Simulation summary

According to r²SCAN, barium hexafluorostannate (#148) has a density of 5.26 g/cm³, an energy above competing phases of -105 meV/atom and a cohesive energy of 4.69 eV/atom.

At the r²SCAN level, BaPdH$_{2}$ (#123) shows a density of 6.41 g/cm³, an energy above competing phases of 36 meV/atom, a cohesive energy of 3.26 eV/atom and a states at Fermi level of 0.41 per eV per atom.

At the r2SCAN+rVV10 level, Cd$_{3}$Ge$_{4}$Te$_{7}$ (#146) shows a density of 6.60 g/cm³, an energy above competing phases of 71 meV/atom, a cohesive energy of 2.89 eV/atom and a states at Fermi level of 0.04 per eV per atom.

At the r²SCAN level, iridium(VI) oxide (#167) shows a density of 9.37 g/cm³, an energy above competing phases of 110 meV/atom, a cohesive energy of 4.52 eV/atom and a states at Fermi level of 0.44 per eV per atom.